Calculated properties

formula  space group  functional  computed Eg (incl. any SOC shift) − STH level depth [eV]
Al4Bi2O9  Pbam  derived from HSE06, and from the study of self-trapping (r²SCAN, with the carrier's self-interaction removed), with any spin-orbit correction  2.16